[r²SCAN (on a learned potential's structure, coarse mesh)] Σ11(332) Cu GB co-doped with O at the large-volume substitutional site and C at interstitial position 1: ΔE_seg per defect = -0.93 eV
[HSE06 (on a learned potential's structure, mesh ang: 24)] Σ5(310) Mo grain boundary with S at interstitial sites 1 and 3: ΔE_seg per defect = -2.65 eV